{"compound": "rocksalt AgCl(001) surface", "system": "8.2 Å slab", "experiment": "AgCl (Fm-3m): electron affinity 3 eV", "method": "PBE0@PBE", "EA [eV]": 3.69}
{"compound": "cubic PtFe7", "space_group": "Im-3m, #229", "system": "V_Fe⁰ (next to 8 Fe), periodic cell with 32 atoms", "method": "PBEsol+DMFT", "largest long-lived d-shell local moment in the paramagnetic state [μB]": 2.382, "largest instantaneous d-electron local moment [μB]": 2.681}
{"compound": "tetragonal CuRh9Mn2", "space_group": "P4/mmm, #123", "system": "V_Rh⁰ (site 3 of 4), 48-site supercell, all Δμ = 0 relative to the elemental phases", "method": "r2SCAN+rVV10", "remark": "doubtful: it includes the strain energy of another functional's geometry", "defect formation enthalpy ΔHf [eV]": 1.92}
{"compound": "Cu3Al4", "space_group": "R-3m", "method": "r2SCAN meta-GGA", "average DOS within approximately ±0.4 eV of the Fermi level [states/eV per atom]": 0.297}
{"compound": "orthorhombic AlY4S3", "space_group": "Cmmm, #65", "system": "Cd_Al, 1-in-4 replacement", "method": "r2SCAN meta-GGA", "substitutional energy [eV]": 0.37}
{"compound": "Cu3VSTe3", "space_group": "R3m", "method": "HSE06 hybrid DFT", "remark": "doubtful", "electron effective mass m* [m₀]": 1.06}
{"compound": "monoclinic CN5H4Cl", "space_group": "Cc, #9", "method": "HSE06 hybrid DFT", "theoretical maximum gap around the Fermi energy [eV]": 5.216, "theoretical HOMO-LUMO gap [eV]": 5.216}
{"compound": "monoclinic AlIn6P3As4", "space_group": "Cm, #8", "system": "Sn_As (site 4 of 4), 1-in-12 replacement", "method": "PET-MAD-S 1.6 (machine-learned potential)", "substitutional energy [eV]": 0.67}